{"formula": "ThHf2O6", "sg": "P21/c, No. 14", "xc": "r2SCAN meta-GGA", "volumetric mass density [g/cm³]": 9.90, "energy relative to the most stable decomposition products [meV/atom]": 105, "E_coh per atom [eV atom⁻¹]": 7.80}
{"formula": "Sc8C4N", "sg": "R-3m, No. 166", "xc": "r2SCAN meta-GGA", "ΔHf [eV atom⁻¹]": -0.81}
{"formula": "Ag4MgCd8In3Se15I", "sg": "Pm, No. 6", "xc": "HSEsol", "mean atomic volume [Å³/atom]": 27.9}
{"formula": "ZnNiP2S6", "sg": "Cc", "xc": "HSE06 hybrid DFT", "computed band-gap energy [eV]": 2.76}
{"formula": "ScAl3N4", "sg": "Cm, No. 8", "xc": "r2SCAN+rVV10", "modulus of rigidity [GPa]": 89, "elastic modulus [GPa]": 230}
{"formula": "V8PtSi7As8", "sg": "P-4m2, No. 115", "xc": "r2SCAN meta-GGA", "volumetric mass density [g/cm³]": 6.65, "E_coh per atom [eV atom⁻¹]": 4.54, "total DOS at the Fermi energy [per eV per atom]": 0.34}
{"formula": "RuV(BO3)2", "sg": "R-3", "case": "neutral O vacancy, O-rich", "xc": "r2SCAN meta-GGA", "formation energy E_f [eV]": 5.82}
{"formula": "MgZnSnIrSbO8", "sg": "P21, No. 4", "xc": "r2SCAN meta-GGA", "modulus of rigidity [GPa]": 43, "elastic modulus [GPa]": 115}